Simulation summary

monoclinic Al2SnOCl6 [#14] by r2SCAN+rVV10 => bulk modulus 12 GPa